Calculated properties

According to B3LYP-D4/C-PCM, the aqueous cleavage of the Si-C bond of Si(OH)3-CH3 (a cluster model of a low-k organosilicate) by acid hydrolysis with H3O⁺ (6 further explicit waters, etchant at 1 mol/L, dissociative path) (remark: this method missed its lab check; probably too high, as the hydronium must stay beside the bond) has a free energy rise between the two structures that determine the ωB97M-V barrier (25 °C) of 168.1 kJ/mol.
According to B3LYP-D4/C-PCM, the oxidation of the Si–Ge bond in Si(OH)3-GeH3 (a cluster model of SiGe) by aqueous H2O2 in the presence of HCl (3 more explicit waters, c(etchant) = 1 mol/L, etchant preassembled, oxidation in multiple steps) (remark: this method missed its lab check; ωB97M-V's barriers for Ge and SiGe are far above those from measured etch rates) has a free energy rise between the two structures that determine the ωB97M-V barrier (25 °C) of 73.0 kJ/mol.
According to B3LYP-D4/C-PCM, the aqueous cleavage of the Si-N bond of SiCl(OH)2-NHSiH3 (a cluster model of nitride with leftover Cl) by F⁻ (3 further explicit waters, etchant at 1 mol/L, associative path) (remark: this method missed its lab check; ωB97M-V's Si-N barriers are far below those from measured etch rates) has a free energy rise between the two structures that determine the ωB97M-V barrier (25 °C) of 68.8 kJ/mol.
At the B3LYP-D4/C-PCM level, Si-N bond scission by aqueous H3PO4 in SiF3-N(SiH3)2 (a model cluster for Si3N4) (1 additional explicit water molecule(s), etchant 1 mol/L, associative pathway) (remark: this method missed its lab check; ωB97M-V's Si-N barriers are far below those from measured etch rates) shows a free energy rise between the two structures that determine the ωB97M-V barrier (25 °C) of 37.5 kJ/mol.
According to B3LYP-D4/C-PCM, OH⁻-mediated Al–N bond scission in the AlN model cluster Al(OH)F(H2O)-NHAl(OH)2(H2O) in water (1 M etchant, +3 explicit H2O, hydrolytic cleavage) (remark: this method missed its lab check; the metal has fewer neighbors than in many solids, so may react far more easily than its film; the metal may hold too few waters; ωB97M-V's barriers on metals are below measured ones; forms with a further bridge, which can be much lower, were left out) has a free energy rise between the two structures that determine the ωB97M-V barrier (25 °C) of 52.1 kJ/mol.
At the B3LYP-D4/C-PCM level, the aqueous cleavage of the Si-O bond of Si(OH)F2-OH by H2F3⁻ (3 further explicit waters, etchant at 1 mol/L, associative path) (remark: this method missed its lab check) shows a free energy rise between the two structures that determine the ωB97M-V barrier (25 °C) of 26.8 kJ/mol.
According to B3LYP-D4/C-PCM, the aqueous cleavage of the Si-O bond of Si-OH at a bridgehead of the cage Si(OSiH2O)3SiH (a cluster model of SiO2) by water (in neat water with 3 additional explicit waters, associative route) (remark: this method missed its lab check) has a free energy rise between the two structures that determine the ωB97M-V barrier (25 °C) of 89.7 kJ/mol.
At the B3LYP-D4/C-PCM level, HF2⁻-mediated Ge–Si bond scission in the SiGe model cluster GeH2(SiH3)-SiH3 in water (explicit solvation by 4 extra waters, 1 molar etchant, direct channel, not via an adduct) (remark: this method missed its lab check; ωB97M-V's barriers for Ge and SiGe are far above those from measured etch rates) shows a free energy rise between the two structures that determine the ωB97M-V barrier (25 °C) of 165.7 kJ/mol.